## adsorbate-free monoclinic HfO<sub>2</sub>(001) surface, ordered monolayer of the thiol C4H10S (R-SH → RS* + H*, R = butyl, H* on a surface anion), 3.79 molecules per nm², 1 per cell
rev-vdW-DF2 results
remark: this kind of calculation missed its lab check; such tilts were far too large
tilt of the tails from the surface normal: 43 degrees

## unmodified copper (111), ordered monolayer of the thiol C6HF5S (R-SH → RS* + ½ H2, R = pentafluorophenyl), 3.04 molecules per nm², 1 per cell
rev-vdW-DF2 results
remark: this kind of calculation missed its lab check; without the metal adatoms that real thiolates bind; such tilts were far too large
tilt of the tails from the surface normal: 47 degrees

## clean TiN(100) surface, ordered monolayer of the thiol C10H5F17S (R-SH → RS* + ½ H2, R = 1H,1H,2H,2H-perfluorodecyl), 2.8 molecules per nm², 1 per cell
rev-vdW-DF2 results
remark: this kind of calculation missed its lab check; such tilts were far too large
tilt of the tails from the surface normal: 47 degrees

## bare Co(0001), ordered monolayer of the thiol C8H18S (R-SH → RS* + ½ H2, R = octyl), 4.76 molecules per nm², 1 per cell
rev-vdW-DF2 results
remark: this kind of calculation missed its lab check; such tilts were far too large
tilt of the tails from the surface normal: 38 degrees

## bare Cu2O(111), ordered monolayer of the amine C4H11N (R-NH2 → RNH2*, R = butyl), 3.23 molecules per nm², 1 per cell
rev-vdW-DF2 results
remark: this kind of calculation missed its lab check; such tilts were far too large; a non-stoichiometric surface may be more stable; includes a rearrangement of the surface
tilt of the tails from the surface normal: 60 degrees

## unmodified ruthenium (0001), ordered monolayer of the carboxylic acid C11H5F17O2 (R-COOH → RCOO* + ½ H2, R = 1H,1H,2H,2H-perfluorodecyl), 2.65 molecules per nm², 1 per cell
rev-vdW-DF2 results
remark: this kind of calculation missed its lab check; such tilts were far too large
tilt of the tails from the surface normal: 51 degrees

## TiO<sub>2</sub>(101) (anatase, clean surface), ordered monolayer of the carboxylic acid C19H38O2 (R-COOH → RCOO* + H*, R = octadecyl, H* on a surface anion), 2.58 molecules per nm², 1 per cell
rev-vdW-DF2 results
remark: this kind of calculation missed its lab check; such tilts were far too large
tilt of the tails from the surface normal: 63 degrees

## bare Au(111), ordered monolayer of the phosphonic acid C10H6F17O3P (R-PO(OH)2 → RPO3H* + ½ H2, R = 1H,1H,2H,2H-perfluorodecyl), 3.43 molecules per nm², 1 per cell
rev-vdW-DF2 results
remark: this kind of calculation missed its lab check; such tilts were far too large; without the herringbone reconstruction
tilt of the tails from the surface normal: 36 degrees

## bare wurtzite ZnO(10-10), ordered monolayer of the phosphonic acid C4H11O3P (R-PO(OH)2 → RPO3H* + H*, R = butyl, H* on a surface anion), 2.98 molecules per nm², 1 per cell
rev-vdW-DF2 results
remark: this kind of calculation missed its lab check; such tilts were far too large
tilt of the tails from the surface normal: 64 degrees

## bare Ag(111), ordered monolayer of the thiol C12H10S (R-SH → RS* + ½ H2, R = biphenyl-4-yl), 3.47 molecules per nm², 1 per cell
rev-vdW-DF2 results
remark: this kind of calculation missed its lab check; without the metal adatoms that real thiolates bind; such tilts were far too large
tilt of the tails from the surface normal: 45 degrees

## bare W(110), ordered monolayer of the thiol C11H22S (R-SH → RS* + ½ H2, R = undec-10-enyl), 4.72 molecules per nm², 1 per cell
rev-vdW-DF2 results
remark: this kind of calculation missed its lab check; such tilts were far too large
tilt of the tails from the surface normal: 34 degrees

## bare Mo(110), ordered monolayer of the thiol C12H26S (R-SH → RS* + ½ H2, R = dodecyl), 4.77 molecules per nm², 1 per cell
rev-vdW-DF2 results
remark: this kind of calculation missed its lab check; such tilts were far too large
tilt of the tails from the surface normal: 34 degrees

## adsorbate-free α-Al<sub>2</sub>O<sub>3</sub>(0001), ordered monolayer of the thiol C6HF5S (R-SH → RS* + H*, R = pentafluorophenyl, H* on a surface anion), 2.56 molecules per nm², 1 per cell
rev-vdW-DF2 results
remark: this kind of calculation missed its lab check; such tilts were far too large
tilt of the tails from the surface normal: 76 degrees

## adsorbate-free monoclinic WO<sub>3</sub>(001) surface, ordered monolayer of the sulfonic acid C10H5F17O3S (R-SO3H → RSO3* + H*, R = 1H,1H,2H,2H-perfluorodecyl, H* on a surface anion), 1.84 molecules per nm², 1 per cell
rev-vdW-DF2 results
remark: this kind of calculation missed its lab check; such tilts were far too large; protons moved, so the layer isn't quite the equation's product
tilt of the tails from the surface normal: 65 degrees

## adsorbate-free monoclinic ZrO<sub>2</sub>(-111) surface, ordered monolayer of the carboxylic acid C11H5F17O2 (R-COOH → RCOO* + H*, R = 1H,1H,2H,2H-perfluorodecyl, H* on a surface anion), 2.25 molecules per nm², 1 per cell
rev-vdW-DF2 results
remark: this kind of calculation missed its lab check; such tilts were far too large
tilt of the tails from the surface normal: 52 degrees

## bare rutile SnO2(110), ordered monolayer of the thiol C12H26S (R-SH → RS* + H*, R = dodecyl, H* on a surface anion), 2.33 molecules per nm², 1 per cell
rev-vdW-DF2 results
remark: this kind of calculation missed its lab check; sensitive to the slab's thickness; such tilts were far too large
tilt of the tails from the surface normal: 66 degrees